Simulation summary

formula  symmetry  method  splitting between the top valence band and the next same-spin band [eV]
MnLa6Br10  P-1  r2SCAN+rVV10  0.03
MnLi6Br8  Fm-3m  r2SCAN+U  0.19
SnNbP2O8  C2/m  r²SCAN  2.14
C6H6Br2Cl2CuN4  C2/c  r2SCAN+rVV10  0.00